DFT results

formula	symmetry	system	theory	result	measured
FeZnPb2O6	No. 146	-	r²SCAN	V/N 12.5 Å^3/atom	-
antifluorite Mg2Ge	-	(111) biaxial strain, ε = +2%	MN12-SX	theoretical lowest direct bandgap 0.861 eV	unstrained Mg2Ge (fluorite, Fm-3m): smallest direct gap = 1.6 eV (Γ15 to Γ1 transition, from optical spectra)
HfV2C2	Immm	-	r2SCAN-L	theoretical bandgap 0.00 eV	-
ZrCu4Cd	No. 216	at the lattice parameters of ZrCu4Zn	PBEsol	DOS within ~0.2 eV of EF 0.211 states/eV per atom; G_VRH 83.41 GPa; Hill-averaged Young's modulus 217.6 GPa; C11 273.6 GPa; C12 141.7 GPa; C44 97.61 GPa	-
TiAuGa	P-6m2	-	PBEsol	calculated density 10.87 g/cc; ⟨dNN⟩ 2.634 angstrom; a-axis lattice constant 4.343 angstrom; c-axis lattice parameter 5.885 angstrom; mean Ti-site bond distance (CN = 14) 2.913 angstrom	-
GeCl3	No. 148	under 3 GPa pressure	HSE06+D3	V/N 25.7 Å^3/atom	-
CsKMoBr6	No. 216	-	PBEsol	bulk modulus 13 GPa	-
Mo2O2ICl7	No. 1	(100) biaxial strain, ε = -1.5%	TPSSh	theoretical lowest direct bandgap 1.158 eV	-